DFT results

| Compound | Theory | Remark | Result |
|---|---|---|---|
| amorphous 45.5Al$_{2}$O$_{3}$-37.4CaO-17.1La$_{2}$O$_{3}$ (mol%) | r2SCAN with HSE06's shift | a learned potential made the glass | calculated Tauc gap 5.764 eV; refractive index at 633 nm 1.772 |
| amorphous In57Ga33Al10 oxide | r2SCAN+rVV10 | a learned potential made the glass | Cahill-Pohl minimum thermal conductivity at 300 K 0.95 W/(m K); Cahill-Pohl minimum thermal conductivity at high temperature 1.1 W/(m K); longitudinal speed of sound 5.10 km/s; transverse speed of sound 2.63 km/s |